amorphous Al2O3 with 7.2 OH per nm², reaction O-[C4H12NSi]* + AlMe3 → O-AlMe2* + [C4H12NSi]Me (AlMe3 = trimethylaluminium) at a full inhibitor layer of bis(dimethylamino)dimethylsilane (bound by SiMe2(NMe2)2 + H* → SiC4H12N* + C2H7N; 1.8 per nm²), 1.11 nm² cell, gas at 10 Pa by transition-state theory on optB88-vdW//r2SCAN+rVV10 (remark: not checked against measurements; from a constrained structure, not a true saddle; one patch of a glass that a learned potential made; the slab has a lower form; with estimated vibrations) => log10 of the rate constant of the reaction from the adsorbed state in s⁻¹ (250 °C) -6.1
a-Si$_{3}$N$_{4}$ with an areal density of 4.3 per nm² for NH$_{2}$ and 4.3 per nm² for NH, reaction N-H* + PH3 → N-PH2* + H2, 1.16 nm² slab cell, gas phase at 10 Pa by transition-state theory on HSE06-D3(BJ)//r2SCAN+rVV10 (remark: r2SCAN+rVV10 missed its lab check on sticking probabilities; its edge-sharing tetrahedra may be unusually reactive; one patch of a glass that a learned potential made; the slab has a lower form) => log10 of the rate constant of the reaction from the adsorbed state in s⁻¹ (250 °C) -11.3
clean tungsten (110) surface, reaction [C2H5O]* + Mo(CO)6 → [C2H5O]Mo(CO)5* + CO at a full inhibitor layer of ethanol (bound by EtOH → C2H5O* + ½ H2; 6.7 per nm²), less one molecule per cell,, 1.48 nm² slab cell, gas phase at 10 Pa by transition-state theory on rev-vdW-DF2//r2SCAN+rVV10 (remark: not checked against measurements; from a constrained structure, not a true saddle; the reference layer relaxed to a lower form; with estimated vibrations) => log10 of the rate constant of the reaction from the adsorbed state in s⁻¹ (250 °C) -28.4
bare Ru(0001), reaction Hf(NMe2)4 → Hf(NMe2)3* + NMe2* (Hf(NMe2)4 = tetrakis(dimethylamido)hafnium) at a full inhibitor layer of acetylacetone (enol) (bound by Hacac → C5H7O2* + ½ H2; 2.5 per nm²), 1.57 nm² cell, gas at 10 Pa by transition-state theory on optB88-vdW//r2SCAN+rVV10 (remark: not checked against measurements; from a constrained structure, not a true saddle; the inhibitors move aside, over an unknown barrier; with estimated vibrations) => log10 of the rate constant of the reaction from the adsorbed state in s⁻¹ (250 °C) -5.8
hydroxylated ($\bar{1}$11) surface of monoclinic ZrO$_{2}$, with 4.5 bridging OH groups per nm², reaction O-H* + HfCpCl3 → O-Hf(C5H5)Cl2* + HCl (HfCpCl3 = trichloro(cyclopentadienyl)hafnium), 1.33 nm² slab cell, gas phase at 10 Pa by transition-state theory on ωB97M-V//r2SCAN+rVV10 (remark: r2SCAN+rVV10 missed its lab check on sticking probabilities; a higher saddle may lie on the way; an unconfirmed saddle; an upper limit; includes a rearrangement of the surface; with estimated vibrations) => log10 of the rate constant of the reaction from the adsorbed state in s⁻¹ (250 °C) -3.7
amorphous HfO$_{2}$ with 6.7 OH/nm², reaction O-H* + Hf(MeCp)2Me(OMe) → O-Hf(MeCp)2(OMe)* + CH4 (Hf(MeCp)2Me(OMe) = methoxo(methyl)bis(methylcyclopentadienyl)hafnium) at a full inhibitor layer of acetylacetone (enol) (bound by Hacac + OH* → C5H7O2* + H2O; 3.3 per nm²), 1.19 nm² slab cell, gas phase at 10 Pa by transition-state theory on optB88-vdW//r2SCAN+rVV10 (remark: not checked against measurements; a higher saddle may lie on the way; a spectator ligand has slipped on or left its metal; a surface atom is drawn up, over an unknown barrier; an unconfirmed saddle; one patch of a glass that a learned potential made; with estimated vibrations) => log10 of the rate constant of the reaction from the adsorbed state in s⁻¹ (250 °C) -14.3
amorphous SiO$_{2}$ with 4.1 OH/nm², reaction O-H* + Hf(MeCp)2Me(OMe) → O-Hf(MeCp)2(OMe)* + CH4 (Hf(MeCp)2Me(OMe) = methoxo(methyl)bis(methylcyclopentadienyl)hafnium) at a full inhibitor layer of butylphosphonic acid (bound by BuPO3H2 + OH* → PC4H10O3* + H2O; 3.4 per nm²), less one molecule per cell,, 1.45 nm² slab cell, gas phase at 10 Pa by transition-state theory on ωB97M-V//r2SCAN+rVV10 (remark: not checked against measurements; a spectator ligand has slipped on or left its metal; one patch of a glass that a learned potential made; the slab has a lower form; with estimated vibrations) => log10 of the rate constant of the reaction from the adsorbed state in s⁻¹ (250 °C) -3.2
clean copper (111) surface, reaction [C2H3O2]* + AlMe3 → Me* + [C2H3O2]AlMe2* (AlMe3 = trimethylaluminium) at a full inhibitor layer of acetic acid (bound by AcOH → C2H3O2* + ½ H2; 6.7 per nm²), less one molecule per cell,, 1.48 nm² slab cell, gas phase at 10 Pa by transition-state theory on optB88-vdW//r2SCAN+rVV10 (remark: not checked against measurements; with estimated vibrations) => log10 of the rate constant of the reaction from the adsorbed state in s⁻¹ (250 °C) 6.1
amorphous Ta$_{2}$O$_{5}$ with 4.7 OH/nm², reaction aniline → NHPh* + H* (by N-H scission), 1.27 nm² slab cell, gas phase at 10 Pa by transition-state theory on optB88-vdW//r2SCAN+rVV10 (remark: r2SCAN+rVV10 missed its lab check on sticking probabilities; one patch of a glass that a learned potential made; the slab has a lower form; with estimated vibrations) => log10 of the rate constant of the reaction from the adsorbed state in s⁻¹ (250 °C) 0.1
amorphous MoO$_{3}$ slab with a surface OH density of 4.1 per nm², modeling the native oxide on molybdenum, reaction butanal → butanal* (bound by its C and its O), 1.46 nm² slab cell, gas phase at 10 Pa by transition-state theory on HSE06-D3(BJ)//r2SCAN+rVV10 (remark: r2SCAN+rVV10 missed its lab check on sticking probabilities; a lower path may exist; one patch of a glass that a learned potential made; with estimated vibrations) => log10 of the rate constant of the reaction from the adsorbed state in s⁻¹ (250 °C) 0.8
amorphous WO$_{3}$ with an OH density of 4.1 nm⁻², as a model of native W oxide, reaction Hf(NMe2)4 → Hf(NMe2)3* + NMe2* (Hf(NMe2)4 = tetrakis(dimethylamido)hafnium), 1.46 nm² slab cell, gas phase at 10 Pa by transition-state theory on optB88-vdW//r2SCAN+rVV10 (remark: r2SCAN+rVV10 missed its lab check on sticking probabilities; a lower path may exist; one patch of a glass that a learned potential made; with estimated vibrations) => log10 of the rate constant of the reaction from the adsorbed state in s⁻¹ (250 °C) 7.6
amorphous TiO2 with 4.1 OH per nm², reaction MoCl5 → MoCl4* + Cl* at a full inhibitor layer of (dimethylamino)trimethylsilane (bound by SiMe3(NMe2) + H* → SiC3H9* + C2H7N; 3.4 per nm²), 1.46 nm² cell, gas at 10 Pa by transition-state theory on HSE06-D3(BJ)//r2SCAN+rVV10 (remark: not checked against measurements; from a constrained structure, not a true saddle; one patch of a glass that a learned potential made; the top may be a constrained point on the way into the layer; with estimated vibrations) => log10 of the rate constant of the reaction from the adsorbed state in s⁻¹ (400 °C) 7.5
TiN(100) (clean surface), reaction RuO4 → RuO4* (between the inhibitors) at a full inhibitor layer of benzotriazole (bound by benzotriazole → C6H4N3* + ½ H2; 5.0 per nm²), less one molecule per cell,, 1.78 nm² slab cell, gas phase at 10 Pa by transition-state theory on optB88-vdW//r2SCAN+rVV10 (remark: not checked against measurements; from a constrained structure, not a true saddle; the adsorbed precursor is ionized, so this holds only at about one per cell; the top may be a constrained point on the way into the layer; with estimated vibrations) => log10 of the rate constant of the reaction from the adsorbed state in s⁻¹ (250 °C) 2.4
a-Si$_{2}$N$_{2}$O with mixed termination (1.7 NH$_{2}$ + 3.4 OH + 3.4 NH per nm²), reaction O-H* + PH2(tBu) → O-PH(tBu)* + H2 (PH2(tBu) = (tert-butyl)phosphine), 1.18 nm² slab cell, gas phase at 10 Pa by transition-state theory on ωB97M-V//r2SCAN+rVV10 (remark: r2SCAN+rVV10 missed its lab check on sticking probabilities; its edge-sharing tetrahedra may be unusually reactive; one patch of a glass that a learned potential made; the slab has a lower form; with estimated vibrations) => log10 of the rate constant of the reaction from the adsorbed state in s⁻¹ (250 °C) -13.9